At the r2SCAN+rVV10 level, XeF2 adsorbate on the (110) face of fluorinated rutile SnO2, 4.7 terminal F/nm² and 4.7 bridging F/nm² (coverage 0.78 × 10¹⁴ cm⁻², molecular state) shows a smallest interatomic distance between non-bonded adsorbate F and surface Sn atoms of 2.98 Å and a largest change in Xe–F bond distance upon adsorption of 0.035 Å.